DFT results

Calculations on C2Ge2PbSi3 (space group P3m1, #156) with SCAN yield a DOS near EF (about ±0.2 eV) of 0.162 states/eV per atom.
Calculations on AuGa3 (space group Amm2, #38) (+3% biaxial strain in the (001) plane) with PBE yield a DOS near EF (about ±0.2 eV) of 0.368 states/eV per atom.
With PBEsol, we obtain for Ru3Co2NiCu2 (space group C222) a DOS near EF (about ±0.2 eV) of 1.368 states/eV per atom, a spin polarisation of the electronic states near the Fermi level of -16.37 % and a largest on-site spin moment of 0.984 μ_B.
With PBE, we obtain for Ag2CaHfSn4 (space group P4/mmm, #123) (-1.5% uniaxial strain along [110]) a DOS near EF (about ±0.2 eV) of 0.417 states/eV per atom, an E_strained − E_unstrained of 1.516 meV per atom and a uniaxial stress (tension positive) of -1.355 GPa.
Calculations on purple plague (Al2Au) (space group Fm-3m, #225) with revPBE yield a DOS near EF (about ±0.2 eV) of 0.303 states/eV per atom and an average Fermi velocity of 10.89 10⁵ m/s.
Calculations on B2 AlCo (at 6 GPa) with r²SCAN yield a DOS near EF (about ±0.2 eV) of 0.328 states/eV per atom and an average Fermi velocity of 3.044 10⁵ m/s.
Calculations on AgMg (space group R-3m, #166) (-3% biaxial strain in the (0001) plane) with PBEsol+SOC yield a DOS near EF (about ±0.2 eV) of 0.316 states/eV per atom and an average Fermi velocity of 10.46 10⁵ m/s.
Calculations on Rh (space group Fm-3m) with PBEsol yield a DOS near EF (about ±0.2 eV) of 1.283 states/eV per atom, an average Fermi velocity of 6.149 10⁵ m/s, an isotropic shear modulus μ (Hill approximation) of 171.3 GPa, a VRH Young's modulus of 429.6 GPa, a stiffness matrix element C11 of 462.4 GPa and a stiffness matrix element C12 of 205.3 GPa. When it is measured, the shear modulus is 150 GPa (fcc), the Young's modulus is 386 GPa (293 K, 99% purity), the C11 is 413 GPa (fcc, 300 K) and the C12 is 194 GPa (fcc, 300 K).
With PBE, we obtain for Al3Cu2Ni (space group P4/mmm, #123) (on the lattice of PtCu2Al3) a DOS near EF (about ±0.2 eV) of 0.281 states/eV per atom.
With r²SCAN, we obtain for cubic CdO3Zr a DOS near EF (about ±0.2 eV) of 0.179 states/eV per atom.
Calculations on TiTaN2 (space group P3m1) (+2.4% biaxial strain in the (0001) plane, other dimensions held) with PBE yield a DOS near EF (about ±0.2 eV) of 0.711 states/eV per atom and an average Fermi velocity of 2.747 10⁵ m/s.
Calculations on δ-NW with LAK yield a DOS near EF (about ±0.2 eV) of 0.510 states/eV per atom and an average Fermi velocity of 7.134 10⁵ m/s.